compound & case & theory & remark & C_Q (e²qQ/h) of ¹⁷O [MHz] & quadrupolar asymmetry parameter η_Q \\
\hline
amorphous InGaZnO4 & O atom (bonded to 1 In, 1 Ga and 1 Zn; 3.11 Å from the defect) at interstitial H (charge -1; as H on metal; nearest metals In at 1.8 Å, In at 1.9 Å, Ga at 3.1 Å, Ga at 3.2 Å and Zn at 3.4 Å) & DFT (r2SCAN) & such values missed their lab check; a learned potential made the glass; usually not the lowest form at this charge; includes a lasting rearrangement of the glass & 5.06 & 0.48 \\